Si(100)-(2×1), with one H on each dimer atom, reaction MoCp2H2 → MoH(C5H5)2* + H* (opening one of the surface's Si-Si bonds; MoCp2H2 = bis(cyclopentadienyl)dihydridomolybdenum), 1.18 nm² cell | rev-vdW-DF2//r²SCAN+rVV10 (remark: not checked against measurements) | final-state energy with products adsorbed, relative to reactants at infinite separation -0.49 eV
a-Al2O3 (7.2 OH/nm²), reaction [C2F3O2]* + MoO2Cl2 → Cl* + [C2F3O2]MoO2Cl* at a full inhibitor layer of CF3COOH (bound by CF3COOH + OH* → C2O2F3* + H2O; 3.6 per nm²), less one molecule per cell,, simulation cell cross-section 1.11 nm² | ωB97M-V//r²SCAN+rVV10 (remark: not checked against measurements; in the adsorbed product the ligand only bridges to the surface; one patch of a glass that a learned potential made; the slab has a lower form) | final-state energy with products adsorbed, relative to reactants at infinite separation 0.17 eV
amorphous SiO2 with 4.1 OH per nm², reaction O-H* + Zr(NMe2)4 → O-Zr(NMe2)3* + HNMe2 (Zr(NMe2)4 = tetrakis(dimethylamido)zirconium) at a full inhibitor layer of acetic acid (bound by AcOH + OH* → C2H3O2* + H2O; 3.4 per nm²), less one molecule per cell,, 1.45 nm² cell | optB88-vdW//r²SCAN+rVV10 (remark: not checked against measurements; one patch of a glass that a learned potential made; the slab has a lower form) | final-state energy with products adsorbed, relative to reactants at infinite separation -2.67 eV | net reaction energy with reactants and products at infinite separation -1.68 eV
(100)-(2×1) Si0.5Ge0.5 with one F on each dimer atom, etch step (*Ge)2GeF2 → the surface without it + GeF2(g) (GeF2 leaving; once the site has reacted with 1 F2), 1.22 nm^2 surface supercell | rev-vdW-DF2//r²SCAN+rVV10 (remark: r2SCAN+rVV10 missed its lab check on desorption; one random arrangement of the alloy) | net reaction energy after product desorption 1.45 eV | E_des of the gaseous product 0.75 eV
Al(CH3)ClI(a) → Al(CH3)Cl(a) + I(a) on the Al-terminated (110) face of Al3Ta | rev-vdW-DF2 (remark: this method puts whole depositions too far uphill) | reaction energy with each species adsorbed separately 0.29 eV
CH2CHCH2* → CH2CHCH* + H* on Mo(110) | optB88-vdW//rev-vdW-DF2 (remark: not checked against measurements) | reaction energy with each species adsorbed separately -0.37 eV
CH3C(CH2)CH3* → CH3C(CH2)CH2* + H* on Ru(10-11) | optB88-vdW//rev-vdW-DF2 (remark: not checked against measurements) | reaction energy with each species adsorbed separately -0.46 eV
breakdown of CH2CO already adsorbed on iridium (211) into CH2* and CO* | RPBE//rev-vdW-DF2 (remark: not checked against measurements) | reaction energy with each species adsorbed separately -1.38 eV
clean (111) surface of copper, reaction HCOOH → CHO2* + H* (by C-H scission), simulation cell cross-section 0.88 nm² | r²SCAN+rVV10 (remark: not checked against measurements) | final-state energy with products adsorbed, relative to reactants at infinite separation -0.38 eV
β-Si3N4(0001) with mixed OH/NH termination (6.0 and 6.0 groups per nm², respectively), reaction O-H* + Ru(EtCp)2 → O-Ru(EtCp)* + EtCpH (Ru(EtCp)2 = bis(ethylcyclopentadienyl)ruthenium) at a full inhibitor layer of (dimethylamino)trimethylsilane (bound by SiMe3(NMe2) + H* → SiC3H9* + C2H7N; 2.0 per nm²), less one molecule per cell,, simulation cell cross-section 1.50 nm² | HSE06-D3(BJ)//r²SCAN+rVV10 (remark: not checked against measurements; the slab has a lower form) | final-state energy with products adsorbed, relative to reactants at infinite separation 0.26 eV | net reaction energy with reactants and products at infinite separation 1.80 eV
SiClI2_ad → SiClI_ad + I_ad on TiSi2(021) (C49 phase, Si termination, axes b > c > a) | RPBE//rev-vdW-DF2 (remark: not checked against measurements; the surface itself rearranges; an adsorbate has partly split) | reaction energy with each species adsorbed separately -1.01 eV
COOH(a) → CO2(a) + H(a) on the Al-terminated (110) face of Al3Ti | optB88-vdW//rev-vdW-DF2 (remark: not checked against measurements) | reaction energy with each species adsorbed separately -0.43 eV
phosphosilicate glass with one P to eight Si (modelled as Si32P4O74), reaction P=O + HF → P(F)-OH of one molecule with one P=O bond, lowest found in a search over such bonds | r²SCAN on r²SCAN+rVV10 geometries (remark: the same calculation in r2SCAN+rVV10 missed its lab check on reaction energies; the glass is a bond-switching model) | energy of reaction from the separated gas molecule and glass, negative when energetically favored -0.32 eV
clean (110) surface of tungsten, reaction Hf(MeCp)2Me(OMe) → C14H19HfO* + H* (by C-H scission; Hf(MeCp)2Me(OMe) = methoxo(methyl)bis(methylcyclopentadienyl)hafnium), simulation cell cross-section 1.13 nm² | r²SCAN+rVV10 (remark: not checked against measurements) | final-state energy with products adsorbed, relative to reactants at infinite separation -3.99 eV
reaction cyclo[CH2CH2CH2CHCHCH]* → chd* + H* on Si-terminated TiSi(210) (axes b < c < a), chd: 1,3-cyclohexadiene | optB88-vdW//rev-vdW-DF2 (remark: not checked against measurements) | reaction energy with each species adsorbed separately 0.30 eV
CH3NCH* -> CH3NC* + H* on γ-TiAl(110) with Al termination | optB88-vdW//rev-vdW-DF2 (remark: not checked against measurements) | reaction energy with each species adsorbed separately -0.41 eV
COOH(a) → CO2(a) + H(a) on the Al-terminated (100) face of RuAl | r²SCAN+rVV10//rev-vdW-DF2 (remark: not checked against measurements) | reaction energy with each species adsorbed separately -0.68 eV
CCN(a) → C2(a) + N(a) on the Si-terminated (111) face of NiSi2 | optB88-vdW//rev-vdW-DF2 (remark: not checked against measurements) | reaction energy with each species adsorbed separately 1.17 eV
the reaction CH3N(C)CH2* → CH2N(C)CH2* + H* on Ni-terminated δ-Ni2Si(100) (axes b < a < c) | optB88-vdW//rev-vdW-DF2 (remark: not checked against measurements) | reaction energy with each species adsorbed separately 0.43 eV
the reaction Mo(HCl)NCl* → MoNCl* + HCl* on Mo/N-terminated β-Mo2N(001) | rev-vdW-DF2 (remark: this method puts whole depositions too far uphill) | reaction energy with each species adsorbed separately -0.16 eV
reaction Ti(CH3CH(CH3)O)(NH2)* → Ti(CH3CH(CH3)O)(NH)* + H* on N/Ti-terminated TiN(100) | optB88-vdW//rev-vdW-DF2 (remark: this method puts whole depositions too far uphill) | reaction energy with each species adsorbed separately 0.64 eV
dissociation of adsorbed CH3CHCH2 into CH3CCH2* and H* on Al-terminated θ-CuAl2(001) | RPBE//rev-vdW-DF2 (remark: not checked against measurements) | reaction energy with each species adsorbed separately 0.22 eV
amorphous Si40C44H60 (SiC:H, [H] = 42 at.%), reaction Si-CH3 + H2O → Si-OH + CH4 of one molecule with one Si-CH3 bond, one 1.85 Å bond, chosen for its low-lying saddle point, between the attacked Si (bonded to 4 C) and the leaving C (bonded to 3 H and 1 Si, at 105°, 111° and 116° to the bond) | rev-vdW-DF2 on r²SCAN+rVV10 geometries (remark: the same calculation in r2SCAN+rVV10 missed its lab check on reaction energies; the glass is a bond-switching model) | net reaction energy (zero at infinitely separated molecule and glass, byproduct evolved as free gas, exothermic negative) -1.29 eV
dissociation of adsorbed SiHCH3 into adsorbed SiCH3 and an adsorbed H atom on Si-terminated PtSi(011) (axes b < a < c) | rev-vdW-DF2 (remark: not checked against measurements) | reaction energy with each species adsorbed separately -0.48 eV